crystal & space group & system & method & E$_{vac}$ − E$_{F}$ [eV] \\
\hline
ZrNbGa(100) & P4/nmm & 5.7 Å film & DFT-r2SCAN & 3.62 \\